At the r2SCAN+rVV10 level, the etch step (*O)SiF(CH3)2 + HCl(g) → *OH + SiClF(CH3)2(g) (HCl breaking the last Si-O back bond) on α-cristobalite SiO2(101) slab terminated by 4.9 single Si–OH groups per nm² of surface (1.63 nm² surface cell) shows a newly formed O–H bond distance in the product state of 0.97 angstrom.